According to SCAN+rVV10, Al$_{2}$GaIn$_{3}$As$_{2}$P$_{4}$ (Cm) (remark: doubtful: it includes the strain energy of another functional's geometry) has a ΔH$_{mix}$ relative to In$_{3}$GaAl$_{2}$As$_{6}$ (Cm) and In$_{3}$GaAl$_{2}$P$_{6}$ (Cm) of 0.427 meV per atom.